Calculated properties

W(110), with half a layer of O in threefold hollows (2×1), recoil ejection of W from the surface, kick along the outward normal to the W atom, which has 10 W-W and 1 W-O bonds to the surface and lies 1.20 Å below the highest atom, 1.13 nm² cell at 0 K, one trajectory after a recoil of 11.22 eV by r2SCAN molecular dynamics -> restoring force on W at 16.01 fs 4.62 eV/Å, restoring force on W at 33.68 fs 2.98 eV/Å, restoring force on W at 51.68 fs 3.26 eV/Å, restoring force on W at 72.68 fs 2.39 eV/Å, restoring force on W at 96.68 fs 2.09 eV/Å, restoring force on W at 123.68 fs 2.92 eV/Å